Q: What does r2SCAN ΔSCF give for an O atom (neighbours Zn at 1.99 Å (which has 4 O), Zn at 2.05 Å (4 O), Zn at 2.06 Å (4 O), In at 2.26 Å (5 O)) in non-crystalline In-Zn oxide of metal composition In:Zn = 1:1 (defect-free, quenched sample 6) (remark: not checked against measurements; a learned potential made the glass)?
A: The O 1s core-level binding energy shift relative to the O average in the defect-free film is -0.01 eV.

Q: What does HSE06 on r2SCAN geometries give for BP (F-43m) with Sn on 1.56% of the B sites (6.7×10²⁰ cm⁻³) (periodic array of neutral dopants, at the undoped r2SCAN lattice, no spin-orbit coupling) (remark: this method missed its lab check)?
A: The optical mass for the same number of electrons added to the frozen bands of the undoped host is 0.371 m₀ and the unscreened free-carrier plasma energy from rigid filling of the undoped host's conduction bands to the same electron concentration is 1.58 eV.

Task: estimate the r2SCAN result for an Co atom dissolved interstitially in amorphous MgSiO3 (mean over cells' lowest sites) (remark: not checked against measurements; a learned potential made the glass; inside a band).
Answer: E(3+/2+) - E_VBM -0.10 eV

Q: What does r2SCAN give for Al on Ga's site in wurtzite GaN (P63mc) (charge 0, C3v symmetry, local vibrational mode: the highest of 2, 2-fold degenerate, in a phonon gap) (remark: its lab check passed, but had no case like this)?
A: The ν_harm is 395 cm⁻¹.

Q: What does optB86b-vdW on r2SCAN geometries give for La_Nb in tetragonal Nb4N3 (I4/mmm) (the lowest of the inequivalent sites, rich limits set by the pure elements or spontaneous vacancies, ignoring other compounds) (remark: not checked against measurements)?
A: The dissolution energy of La from bulk La (Nb-rich) is 1.67 eV and the dissolution energy of La from bulk La (N-rich) is -0.34 eV.

Q: What does rev-vdW-DF2 give for a single Zn adatom on uncoated NiAl(110) (remark: the same calculation in r2SCAN+rVV10 missed its lab check on barriers)?
A: The lowest hopping diffusion barrier is 0.263 eV and the second-lowest directional hopping barrier for surface diffusion is 0.439 eV.

Task: estimate the HSE06-D3//r2SCAN+rVV10 result for CO adsorption on Si(100)-2×1 with a single Br on each atom of every dimer (coverage 0.85 per nm², intact) (remark: not checked against measurements).
Answer: E_ads (negative for stable adsorption) -0.13 eV

Q: What does r2SCAN give for non-polar orthorhombic (Pbcn) HfO2 with Sc on 12.5% of the cation sites and Mo on 6.25% of the cation sites (stress-free, one quasi-random Hf26Sc4Mo2O64 cell) (remark: not checked against measurements)?
A: The ΔE relative to the polar Pca2_1 phase is -5.6 meV per formula unit.

Task: estimate the r2SCAN+rVV10 result for the reaction Mg(C5H5)2(g) → MgC5H5* + C5H5* (dissociative adsorption; MgC5H5 goes to the Al atom and C5H5 to the N atom) at two top atoms that face each other across a trough (bare Al and bare N) on clean AlN (10-10) (1.23 nm² cell) (remark: not checked against measurements).
Answer: binding energy before reaction (negative if bound) -3.51 eV and reaction energy relative to the separated reactants, product at the best site found -0.18 eV

Task: estimate the HSE06 result for K_Mg in magnesium aluminum oxide spinel (with the pure elements as reservoirs) (remark: not checked against measurements).
Answer: formation energy (E_F = E_g/2) 5.82 eV, ground-state defect charge for E_F − E_V = E_g/2 -1 e, ΔE_f(q = +3) with the Fermi energy at the VBM 6.54 eV, ΔE_f(q = +2) with the Fermi energy at the VBM 6.57 eV, ΔE_f(q = +1) with the Fermi energy at the VBM 6.99 eV and ΔE_f(q = 0) with the Fermi energy at the VBM 7.96 eV

Task: estimate the r2SCAN on r2SCAN+rVV10 geometries result for the reaction B-N + HBr → B-Br + H-N of one molecule with one B-N bond in amorphous SiBCN (hydrogen content 8 at.%, cell composition Si28B24N54C8H10) (at one 1.43 Å bond picked as typical, with the attacked B bonded to 2 N and 1 C, and the leaving N to 2 B and 1 Si at angles of 107° and 120° to the bond) (remark: the same calculation in r2SCAN+rVV10 missed its lab check on reaction energies; the glass is a bond-switching model; other bonds change too; this glass's gap and easiest reactions may be those of defects; the attacked bond doesn't fully break).
Answer: reaction energy ΔE referenced to the isolated molecule and the bare glass, negative if favorable 1.44 eV

Task: estimate the LAK on r2SCAN geometries result for an O atom (bonded to 1 In and 2 Ga; to 2 In and 2 Ga without the defect; 2.60 Å from the defect) at an O vacancy (charge +2; the missing O was bonded to 1 In, 2 Ga and 1 Zn; nearest metals Zn at 2.2 Å, Ga at 2.3 Å, Ga at 2.4 Å, In at 2.5 Å and Zn at 3.4 Å) in amorphous In-Ga-Zn oxide (In:Ga:Zn = 3:1:2) (remark: such values missed their lab check; a learned potential made the glass).
Answer: ¹⁷O QCC (C_Q) 5.21 MHz

Q: What does r2SCAN give for a Ga atom (bonded to 5 O; 3.04 Å from the defect) at interstitial H (charge -1; as a hydroxyl; nearest metals Ga at 2.4 Å, Zn at 2.7 Å, Ga at 2.8 Å, Ga at 3.0 Å and Ga at 3.0 Å) in non-crystalline Ga-Zn oxide of metal composition Ga:Zn = 2:1 (remark: such values missed their lab check; a learned potential made the glass; metals trap two of the electrons)?
A: The nuclear quadrupole coupling constant C_Q of ⁷¹Ga is -11.8 MHz and the EFG asymmetry parameter η is 0.85.

Task: estimate the r2SCAN+rVV10 result for the antipolar Pbca phase of Hf0.5Zr0.5O2 with Ba and Ta substituted on 6.25% and 12.5% of the cation sites, respectively (stress-free, one quasi-random Hf13Zr13Ta4Ba2O64 cell).
Answer: V/N_cation 33.89 Å3

Q: What does CCSD(T)//ωB97X-D3(BJ) give for the gas-phase ligand exchange TiCpCl3 + AlCl3 → TiCl4 + AlCpCl2 (remark: not checked against measurements)?
A: The heat of reaction ΔH at 298 K is 102.7 kJ/mol.

Q: What does HSE06 ΔSCF on r2SCAN+rVV10 geometries give for an N atom (bonded to 2 C and Hf) of intact adsorbed Hf(NEtMe)4 on bare MgO (100) substrate (coverage 0.71 per nm²) (remark: its lab check passed, but had no case like this)?
A: The binding energy E_b of the nitrogen 1s level with respect to the vacuum level of the surface without adsorbates (calibrated to one measured line) is 401.75 eV.

Q: What does PW6B95-D3(BJ)//ωB97X-D3(BJ) give for the metathesis reaction GaF3 + SiH2I2 → GaF2I + SiH2FI in the gas phase (remark: not checked against measurements)?
A: The heat of reaction ΔH at 298 K is -104.4 kJ/mol.

Task: estimate the rev-vdW-DF2 result for the CH3C(O)CHCCCH adsorbate on Rh(100) (remark: this method missed its lab check).
Answer: formation energy relative to CH4(g), H2O(g) and H2(g) 5.49 eV

Task: estimate the r2SCAN+rVV10 result for the band of the skeletal bend at C bonded to O and W (mixed with the skeletal bend at W bonded to five C and four Ru; the higher in wavenumber of 2 such; 5 modes per cell) at the reacting site after the step W(CO)6 → W(CO)5* + CO* on uncovered (0001) face of ruthenium (1.0 nm² cell) (remark: such values missed their lab check in r2SCAN+rVV10; the product may have lower forms).
Answer: intensity-weighted centroid of the harmonic frequencies 513 cm⁻¹

Q: What does r2SCAN + one-dimensional multiphonon theory with HSE06 coupling give for S on O's site in HfZrO4 (Pc) (on the O site with 2 Hf + 1 Zr neighbours at a mean 2.11 Å, net spin 0 μB at charge +2 and 1 μB at charge +1, in a metastable form at charge +1) (remark: one charge is never the lowest (negative U); the carrier changes its orbital on the way; one vibration describes it poorly; from an extrapolated curve; other routes probably dominate; such values missed their lab check badly, and real capture can be far faster)?
A: The electron capture cross-section σ_n at 300 K via direct multiphonon emission, defect charge q = +2 before capture is 9.1e-15 cm².

Task: estimate the r2SCAN+rVV10 with HSE06 band edges result for Re_Cd in cubic Mg3CdTe4 (P-43m) (an ordered alloy, in the growth that favours it most, with chemical potentials relative to the elements of 0 eV for Re and -0.78 eV for Cd) (remark: not checked against measurements).
Answer: ΔE_f(q = +2) with the Fermi energy at the VBM 2.21 eV, ΔE_f(q = +1) with the Fermi energy at the VBM 2.79 eV, ΔE_f(q = -1) with the Fermi energy at the VBM 6.72 eV and ΔE_f(q = -2) with the Fermi energy at the VBM 10.38 eV

Q: What does harmonic transition-state theory on RPBE//rev-vdW-DF2 give for *N2H4 → *NH2NH + *H on Mo(321) predosed with fluorine to 10.8 atoms nm⁻² (1.11 nm² cell) (remark: any barrier to entering the layer is left out)?
A: The log10 of the probability of reaction per impinging gas molecule at 300 °C, provided the layer does not block it is -9.8.

Task: estimate the r2SCAN+rVV10//rev-vdW-DF2 result for atomic H adsorbed on Co/Si-terminated CoSi(100) precovered with 3.2 Me-amd per nm² (1.56 nm² cell, Me-amd: N,N'-dimethylacetamidinate) (remark: the same calculation in rev-vdW-DF2 missed its lab check on clean surfaces; the layer rearranges into a lower form than its reference; the slab's lower magnetic state isn't used; the clean surface's cell may differ in width).
Answer: adsorption energy difference from the bare surface (positive if weaker) -0.17 eV

Task: estimate the HSE06 on r2SCAN geometries result for an In atom (bonded to 5 O; 3.67 Å from the defect) at an O vacancy with one H 3.5 Å away (charge -1; as H on metal; the missing O was bonded to 3 In and 1 Zn; the metals nearest to the vacant site are In at 1.9 Å, In at 2.2 Å, In at 2.2 Å, In at 2.4 Å and Zn at 2.9 Å) in non-crystalline In–Ga–Zn oxide with [In]:[Ga]:[Zn] = 4:2:3 (remark: such values missed their lab check, which had only other elements; a learned potential made the glass; it may ionize in a larger cell; metals trap two of the electrons, and in HSE06 such forms are almost never as stable as charge +1).
Answer: ¹¹⁵In NQCC (C_Q) -82 MHz

Task: estimate the harmonic transition-state theory on r2SCAN+rVV10//rev-vdW-DF2 result for the reaction H2* → 2 H* on Si-terminated MnP-type RhSi(011) (axes b < a < c) precovered with 15.2 H per nm² (1.58 nm² cell) (remark: the same calculation in rev-vdW-DF2 missed its lab check on clean surfaces' barriers; any barrier to entering the layer is left out).
Answer: log10 of the probability of reaction per impinging gas molecule at 300 °C, provided the layer does not block it -3.2

Task: estimate the HSE06 result for the (C_N–Si_N) defect complex in beta-silicon nitride (P6_3/m) (charge -1, spin 1/2, on the N site with 3 Si at a mean 1.73 Å and the N site with 3 Si at a mean 1.73 Å, about C1 symmetry, nucleus: Si with 1 C at 1.95 Å and 3 Si at 2.11 to 2.19 Å, part of the defect, 2.11 Å from the atom with the most spin) (remark: this charge is never the stable one).
Answer: site spin magnetisation (Voronoi-cell integration) 0.178 electrons, atomic s spin population ρ_s (PAW sphere) 0.005 electrons, spin-up minus spin-down p occupation in the atom's PAW sphere 0.013 electrons and d contribution to the site's PAW-sphere spin magnetisation 0.034 electrons

Q: What does HSE06 give for Ga_Zr in monoclinic zirconium dioxide (P2_1/c) (charge 0, spin 1/2, about C1 symmetry, nucleus: O with 1 Ga at 2.03 Å and 2 Zr at 2.03 to 2.05 Å, 2.71 Å from the atom with the most spin) (remark: a lower, rearranged state exists)?
A: The ¹⁷O principal hyperfine coupling constant (smallest in magnitude) is 1.31 MHz, the intermediate-magnitude principal value of the ¹⁷O hyperfine tensor is 1.40 MHz, the ¹⁷O principal hyperfine coupling constant (largest in magnitude) is -9.79 MHz and the core spin-polarisation contribution to A_iso(¹⁷O) is 2.79 MHz.

Q: What does HSE06 ΔSCF give for a Ge atom (bonded to 1 H at 1.68 Å and 3 Si at 2.36 to 2.38 Å; bonded to the added H; 7.5 Å into the Si0.5Ge0.5 from the other interface) at interstitial H (charge +1; 8.3 Å into the Si0.5Ge0.5 from the interface) in a stack of coherent epitaxial Si0.5Ge0.5 film on Si(001) (remark: atoms' shifts narrowly missed their lab check; one small model of the interface)?
A: The E_B(Ge 2p) − ⟨E_B⟩(Ge 2p inside defect-free Si0.5Ge0.5) is 0.99 eV.

Q: What does harmonic transition-state theory on optB88-vdW//rev-vdW-DF2 give for the loss of one H atom from adsorbed CH2CCH2 to the Hf/N-terminated HfN(100) surface, leaving CH2CCH* and H* (remark: the same calculation in rev-vdW-DF2 missed its lab check on barriers)?
A: The lg(k_fwd/s⁻¹) at 200 °C is 2.8, the lg(k_fwd/s⁻¹) at 300 °C is 4.7, the lg(k_fwd/s⁻¹) at 400 °C is 6.0, the log10 of the reverse reaction rate per site in s⁻¹ at unit coverages and 300 °C is 3.8 and the base-10 logarithm of the reactive sticking coefficient at 300 °C is 0.0.

Q: What does r2SCAN give for an O atom (bonded to 1 In and 2 Ga; 2.33 Å from the defect) at an O vacancy (charge +2; the missing O was bonded to 4 In; nearest metals In at 2.2 Å, In at 2.4 Å, In at 2.6 Å, Ga at 2.7 Å and In at 2.8 Å) in non-crystalline In–Ga–Zn oxide with [In]:[Ga]:[Zn] = 2:3:1 (remark: such values missed their lab check; a learned potential made the glass)?
A: The ¹⁷O QCC (C_Q) is 4.45 MHz and the EFG asymmetry parameter η is 0.27.

Task: estimate the DD-r2SCAN result for the (O_C–Sc_Si) defect complex in 4H-silicon carbide (in its lowest form at each charge) (remark: not checked against measurements).
Answer: lowest eigenvalue of the elastic dipole tensor in charge state 0 (positive for lattice expansion) 7.8 eV, P_2 (q = 0), elastic dipole tensor eigenvalue with P_1 ≤ P_2 ≤ P_3 (positive for expansion) 10.4 eV and P_1 in the 0 charge state (elastic dipole principal values ordered P_1 ≥ P_2 ≥ P_3, positive for dilatation of the crystal) 25.3 eV

Task: estimate the transition-state theory with Eckart tunneling on CCSD(T)//ωB97X-D3(BJ) result for the gas-phase ligand exchange SiH2I2 + SiH2I2 → SiHI3 + SiH3I (remark: not checked against measurements; its basis overbinds saddles with such heavy atoms, so the barrier is probably too low).
Answer: log10(k_∞/cm³ molecule⁻¹ s⁻¹) at 100 °C -39.4, log10(k_∞/cm³ molecule⁻¹ s⁻¹) at 200 °C -34.3, log10(k_∞/cm³ molecule⁻¹ s⁻¹) at 300 °C -30.9 and log10(k_∞/cm³ molecule⁻¹ s⁻¹) at 400 °C -28.6